Calculated properties

With r2SCAN+rVV10, we obtain for the etch step (*O)3SiF + Cl2(g) → (*O)2SiClF + *OCl (Cl2 breaking the Si-O back bond) on SiO$_2$ (amorphous, OH surface density 4.1/nm²) (site: Si, initial bonds: F 1.58 Å, O 1.60 Å, O 1.61 Å, O 1.63 Å, bond broken: 1.63 Å, cell area: 1.45 nm²) (remark: one patch of a glass that a learned potential made; one site of one small amorphous model; the reference surface relaxed to a lower form; the surface is metastable, as it has a lower form) an E$_{HOMO}$ − E$_{vac}$ of the slab before reaction of -8.31 eV, an energy of the lowest unoccupied state of the initial slab, referenced to vacuum of -2.09 eV and a Δμ$_z$ per cell (surface with adsorbed products − initial surface, z pointing out of the surface) of 0.29 e Å. Calculations on the etch step (*Si)3SiBr + HF(g) → (*Si)2SiBrF + *SiH (HF breaking the Si-Si back bond) on H/Si(111) at a coverage of one H on every top-layer Si atom (1.15 nm² slab model) with r2SCAN+rVV10 (remark: its k-points omit Γ, so the gap may be too wide) yield an E$_{HOMO}$ − E$_{vac}$ of the slab before reaction of -5.25 eV and an energy of the lowest unoccupied state of the initial slab, referenced to vacuum of -3.82 eV. With r2SCAN+rVV10, we obtain for the etch step (*N)3SiF + HF(g) + H2O(g) → (*N)2SiF2 + *NH + H2O(g) (HF breaking the Si-N back bond, with H2O as the proton's relay) on a-Si$_3$N$_4$ slab carrying 4.3 F and 4.3 NH per nm² of surface (site: Si, initial bonds: F 1.58 Å, N 1.73 Å, N 1.77 Å, N 1.80 Å, bond broken: 1.77 Å, cell area: 1.16 nm²) (remark: one patch of a glass that a learned potential made; one site of one small amorphous model; the surface is metastable, as it has a lower form) an E$_{HOMO}$ − E$_{vac}$ of the slab before reaction of -6.24 eV, an energy of the lowest unoccupied state of the initial slab, referenced to vacuum of -2.20 eV, a change in outward dipole moment per cell from the initial surface to the transition state of 0.29 e Å and a TS Hirshfeld charge (reacting N atom) of -0.30 e.